Calculated properties

| crystal | system | functional | remark | ¹⁷O quadrupole coupling constant (C_Q) [MHz] |
|---|---|---|---|---|
| am-InGaZnO4 | O atom (bonded to 3 In at 2.07 to 2.18 Å), no defects, quench #2 | r2SCAN with semicore states | such values missed their lab check; a learned potential made the glass | 6.20 |